DFT results

alpha-quartz SiO₂, C–Cu complex (C_{O}–Cuᵢ), charge 0, spin 1/2, about C1 symmetry, nucleus: O with 2 Si at 1.60 to 1.65 Å, 2.79 Å from the atom with the most spin by PBEsol on HSE06 geometries → isotropic part of the ¹⁷O hyperfine tensor -8.00 MHz, ¹⁷O axial hyperfine parameter b with A∥ = a + 2b -2.23 MHz, ¹⁷O NQCC -5.03 MHz, spin density integrated over the atom's Voronoi cell 0.013 electrons